Calculated properties

Crystal & Space group & Theory & Result \\
\hline
L12 Hf3Al & - & r2SCAN & unscreened plasma energy of free electrons 3.63 eV; lowest plasmon 16.87 eV; sunlight absorbed by an opaque piece 38 %; daylight through a 10 nm film 16 %; mean interband ε2 from 800 to 2500 nm 49 \\
Zr2Ir2Zn & Immm & r2SCAN & unscreened plasma energy of free electrons 4.02 eV; least unscreened plasma energy over polarisations 3.06 eV; lowest plasmon 13.61 eV; sunlight absorbed by an opaque piece 44 %; daylight through a 10 nm film 32 %; width of hyperbolic range 0.00 eV \\
trigonal LaYCu2Ge2 & P-3m1, no. 164 & r2SCAN & unscreened plasma energy of free electrons 2.34 eV; least unscreened plasma energy over polarisations 1.58 eV; lowest plasmon 13.98 eV; plasmonic quality −ε1/ε2 at 633 nm 0.17; sunlight absorbed by an opaque piece 50 %; daylight through a 10 nm film 36 % \\
tetragonal SrY4In5 & P4/mmm, no. 123 & r2SCAN & unscreened plasma energy of free electrons 3.56 eV; least unscreened plasma energy over polarisations 2.69 eV; lowest plasmon 12.07 eV; plasmonic quality −ε1/ε2 at 633 nm 0.20; sunlight absorbed by an opaque piece 40 %; daylight through a 10 nm film 21 % \\
SrCaAgGa & Amm2 & r2SCAN & unscreened plasma energy of free electrons 3.95 eV; least unscreened plasma energy over polarisations 2.78 eV; lowest plasmon 9.98 eV; plasmonic quality −ε1/ε2 at 633 nm 0.99; sunlight absorbed by an opaque piece 37 %; daylight through a 10 nm film 44 % \\
orthorhombic Zr3Cu4Ga4 & Immm, no. 71 & r2SCAN & unscreened plasma energy of free electrons 3.28 eV; least unscreened plasma energy over polarisations 3.00 eV; lowest plasmon 15.53 eV; sunlight absorbed by an opaque piece 45 %; daylight through a 10 nm film 24 %; width of hyperbolic range 0.00 eV \\
ScZrAs2 & I41/amd & r2SCAN & unscreened plasma energy of free electrons 4.57 eV; least unscreened plasma energy over polarisations 3.61 eV; lowest plasmon 18.00 eV; sunlight absorbed by an opaque piece 54 %; daylight through a 10 nm film 38 %; width of hyperbolic range 0.00 eV \\
cubic BaMg3Ni & Pm-3m, no. 221 & r2SCAN & unscreened plasma energy of free electrons 3.35 eV; lowest plasmon 9.73 eV; sunlight absorbed by an opaque piece 51 %; daylight through a 10 nm film 25 %; mean interband ε2 from 800 to 2500 nm 12 \\
orthorhombic La5As4Te & Immm, no. 71 & r²SCAN+rVV10 & unscreened plasma energy of free electrons 2.79 eV; least unscreened plasma energy over polarisations 2.46 eV; lowest plasmon 0.92 eV; interband onset 1.41 eV; width of clear window above plasmon 0.50 eV; sunlight absorbed by an opaque piece 67 % \\
orthorhombic CoAl5 & Pmma, no. 51 & r2SCAN & unscreened plasma energy of free electrons 5.30 eV; least unscreened plasma energy over polarisations 4.21 eV; lowest plasmon 16.88 eV; plasmonic quality −ε1/ε2 at 633 nm 0.02; sunlight absorbed by an opaque piece 34 %; daylight through a 10 nm film 13 % \\
tetragonal Hf5SnGe2 & I4/mcm, no. 140 & r2SCAN & unscreened plasma energy of free electrons 2.66 eV; least unscreened plasma energy over polarisations 2.10 eV; lowest plasmon 18.00 eV; sunlight absorbed by an opaque piece 49 %; daylight through a 10 nm film 29 %; width of hyperbolic range 0.00 eV \\
hexagonal Nb2Fe3Ga & P6_3/mmc, no. 194 & r2SCAN & unscreened plasma energy of free electrons 2.41 eV; least unscreened plasma energy over polarisations 2.31 eV; lowest plasmon 19.07 eV; sunlight absorbed by an opaque piece 38 %; daylight through a 10 nm film 17 %; width of hyperbolic range 0.00 eV \\
UNi2Si2 & I4/mmm & r2SCAN & unscreened plasma energy of free electrons 3.34 eV; least unscreened plasma energy over polarisations 2.49 eV; lowest plasmon 17.44 eV; plasmonic quality −ε1/ε2 at 633 nm 0.09; sunlight absorbed by an opaque piece 46 %; daylight through a 10 nm film 32 % \\
Mg6In3Al & P-3m1 & r2SCAN & unscreened plasma energy of free electrons 7.92 eV; least unscreened plasma energy over polarisations 7.23 eV; lowest plasmon 11.53 eV; plasmonic quality −ε1/ε2 at 633 nm 2.4; sunlight absorbed by an opaque piece 12 %; daylight through a 10 nm film 18 % \\
orthorhombic Ti3Ir2Si3 & Cmcm, no. 63 & r2SCAN & unscreened plasma energy of free electrons 3.09 eV; least unscreened plasma energy over polarisations 2.95 eV; lowest plasmon 20.98 eV; sunlight absorbed by an opaque piece 47 %; daylight through a 10 nm film 21 %; width of hyperbolic range 0.00 eV \\
orthorhombic ZrTiBi & Cmcm, no. 63 & r2SCAN & unscreened plasma energy of free electrons 2.59 eV; least unscreened plasma energy over polarisations 2.11 eV; lowest plasmon 17.15 eV; sunlight absorbed by an opaque piece 46 %; daylight through a 10 nm film 24 %; width of hyperbolic range 0.00 eV \\
Y2Pt9Zn & P4/mmm & r2SCAN & unscreened plasma energy of free electrons 4.16 eV; least unscreened plasma energy over polarisations 3.21 eV; sunlight absorbed by an opaque piece 40 %; daylight through a 10 nm film 13 %; width of hyperbolic range 0.00 eV; mean interband ε2 from 800 to 2500 nm 36 \\
orthorhombic Sr2PdZn2 & Amm2, no. 38 & r2SCAN & unscreened plasma energy of free electrons 4.41 eV; least unscreened plasma energy over polarisations 4.15 eV; lowest plasmon 7.75 eV; plasmonic quality −ε1/ε2 at 633 nm 1.0; sunlight absorbed by an opaque piece 34 %; daylight through a 10 nm film 45 % \\
hexagonal La3N2Cl & P6_3/mmc, no. 194 & r2SCAN & unscreened plasma energy of free electrons 3.06 eV; least unscreened plasma energy over polarisations 0.70 eV; lowest plasmon 11.47 eV; plasmonic quality −ε1/ε2 at 633 nm 0.58; sunlight absorbed by an opaque piece 56 %; daylight through a 10 nm film 83 % \\
hexagonal Hf3Nb2Sn3 & P6_3/mcm, no. 193 & r2SCAN & unscreened plasma energy of free electrons 2.50 eV; least unscreened plasma energy over polarisations 2.03 eV; lowest plasmon 17.04 eV; sunlight absorbed by an opaque piece 47 %; daylight through a 10 nm film 23 %; width of hyperbolic range 0.00 eV \\
Y4RuCd & F-43m & r2SCAN & unscreened plasma energy of free electrons 1.10 eV; lowest plasmon 11.61 eV; sunlight absorbed by an opaque piece 42 %; daylight through a 10 nm film 19 %; mean interband ε2 from 800 to 2500 nm 37 \\
tetragonal PdPtCu & I4mm, no. 107 & r2SCAN & unscreened plasma energy of free electrons 6.33 eV; least unscreened plasma energy over polarisations 5.41 eV; plasmonic quality −ε1/ε2 at 633 nm 0.77; sunlight absorbed by an opaque piece 27 %; daylight through a 10 nm film 24 %; width of hyperbolic range 0.00 eV \\
orthorhombic Ta2Ni & Fmmm, no. 69 & r2SCAN & unscreened plasma energy of free electrons 5.79 eV; least unscreened plasma energy over polarisations 4.91 eV; lowest plasmon 21.09 eV; plasmonic quality −ε1/ε2 at 633 nm 0.39; sunlight absorbed by an opaque piece 35 %; daylight through a 10 nm film 22 % \\
tetragonal Ca2MgIn9 & P4/mmm, no. 123 & r2SCAN & unscreened plasma energy of free electrons 6.79 eV; least unscreened plasma energy over polarisations 6.11 eV; lowest plasmon 11.44 eV; plasmonic quality −ε1/ε2 at 633 nm 1.8; sunlight absorbed by an opaque piece 16 %; daylight through a 10 nm film 19 % \\